{"formula": "V diffusion in bulk hcp Ru", "xc": "PBEsol", "remark": "the same calculation in r2SCAN missed its lab check", "energy barrier for migration of the pair formed by V on a Ru site and a Ru vacancy [eV]": 2.22}